At the r2SCAN meta-GGA level, the (101) surface of Ho2Rh3Si5 [Ibam] shows a ΔE_H* (r2SCAN) of -0.35 eV, a ΔE_S* (r2SCAN) of -1.945 eV and an E_ads(H) − E_ads(S) (r2SCAN) of 1.60 eV.
According to r²SCANh, As2 Ba1 Bi1 [C2/m] has a mean atomic volume of 31.3 A^3/atom.
According to r2SCAN meta-GGA, Mo3 W4 [I4/mmm] has a ΔEf of 0.00 eV atom⁻¹.
According to r²SCAN+rVV10, As4 Be2 Ge1 Si1 [I-4] has an elongation of the equilibrium crystal shape of 1.04, an equilibrium crystal shape (ECS) flatness of 1, an area fraction of the dominant facet family in the Wulff shape of 33 %, a weighted surface energy γ̄ (Wulff shape) of 1.169 J/m^2, a 5 nm particle formation energy of -0.095 eV atom⁻¹ and a Wadell sphericity of the Wulff polyhedron of 0.96.
At the r2SCAN meta-GGA level, Co1 Cu1 Sc2 Sn2 [Pmc21] shows a crystallographic density Dx of 6.62 g/cm3, a decomposition energy (negative if stable) of 67 meV atom⁻¹, an atomization energy per atom of 4.34 eV atom⁻¹ and a total density of states (TDOS) at EF of 0.27 per eV per atom.
At the an optimally tuned hybrid (PBE-based) level, Cu2 Ge1 Se4 Sr1 [Ama2] shows a tuned amount of Fock exchange in the short range of 32.4 % and a Wannier spread Ω of the orbital used for tuning of 2.38 Å².
According to PBE0, K1 Mg16 O24 Sr7 [Cm] has a computed bandgap energy of 1.71 eV.
According to r2SCAN meta-GGA, a (301) slab of Mo4 Si3 V1 [I4/mcm] has a surface energy of 2.76 J/m^2.
According to r2SCAN meta-GGA, a (010) slab of O5 Si1 Sn3 [Cc] has a surface energy of 0.67 J/m^2.
According to r²SCANh, Cd1 Mg40 N32 Zn7 [Imm2] has a mean atomic volume of 12.2 A^3/atom.
At the r2SCAN meta-GGA level, interstitial H in Pd3 Si3 Zr1 [Cmcm] shows a change in total magnetic moment of the cell on adding one H atom of 0.00 μB.
According to r2SCAN meta-GGA, a (011) slab of Bi1 Ca1 O5 Ta1 [P21/c] has a surface energy of 0.77 J/m^2.
According to r2SCAN meta-GGA, laurionite-type strontium hydroxide iodide has a net magnetic moment μ of 0.00 μ_B/atom.
According to r2SCAN meta-GGA, a (0001) slab of Ir4 Ru5 [R-3m] has a surface energy of 2.22 J/m^2.
According to r2SCAN meta-GGA, the (11-22) surface of AlB2-type HfB2 [P6/mmm] has a surface energy of 3.18 J/m^2.
According to r2SCAN meta-GGA, Co4 Ga1 Nd1 [P6/mmm] has a crystallographic density Dx of 8.35 g/cm3, a decomposition energy (negative if stable) of 64 meV atom⁻¹ and a total density of states (TDOS) at EF of 0.66 per eV per atom.